DFT results

At the HSE06 level, the v_Al–S_N pair in AlN (charge -1, spin 1/2, about C1 symmetry, nucleus: N with 4 Al at 1.88 to 1.90 Å, 2.89 Å from the atom with the most spin, the lower in isotropic coupling's size of 2 such) shows a principal component of A(¹⁴N) with the smallest absolute value of 1.86 MHz, a nitrogen-14 hyperfine interaction tensor eigenvalue with the middle absolute value of 1.87 MHz, a principal ¹⁴N hyperfine coupling constant of largest magnitude of 7.37 MHz and a core spin-polarisation contribution to the ¹⁴N Fermi contact term of -1.64 MHz.
According to HSE06, the Zn_Ga–Fe_Ga pair in GaN (charge -1, spin 5/2, about Cs symmetry, nucleus: N with 2 Ga at 1.91 Å, 1 Fe at 1.92 Å and 1 Zn at 2.03 Å, 1.92 Å from the atom with the most spin) has a principal component of A(¹⁴N) with the smallest absolute value of 4.06 MHz, a nitrogen-14 hyperfine interaction tensor eigenvalue with the middle absolute value of 4.83 MHz, a principal ¹⁴N hyperfine coupling constant of largest magnitude of 7.12 MHz and a core spin-polarisation contribution to the ¹⁴N Fermi contact term of -1.95 MHz.
According to HSE06, C on N's site next to O on N's site in BN (space group F-43m) (charge +1, spin 1/2, about C1 symmetry, nucleus: N with 4 B at 1.56 to 1.59 Å, 2.5 Å from the atom with the most spin) has a principal component of A(¹⁴N) with the smallest absolute value of 3.59 MHz, a nitrogen-14 hyperfine interaction tensor eigenvalue with the middle absolute value of 3.61 MHz, a principal ¹⁴N hyperfine coupling constant of largest magnitude of 15.6 MHz and a core spin-polarisation contribution to the ¹⁴N Fermi contact term of -3.82 MHz.